First-principles data

zirconium(III) nitride (space group P6<sub>3</sub>/mmc, No. 194), (10-12) surface; r²SCAN; work function: 3.5 eV [experimental value: ZrN (Fm-3m): work function 3.9 eV]